KNbSe3 (Pna21, no. 33) by DFT-HSE06 => theoretical least direct gap 0.10 eV
Ca4CoO5 (R-3m, no. 166) by r2SCAN+rVV10 => theoretical least direct gap 1.42 eV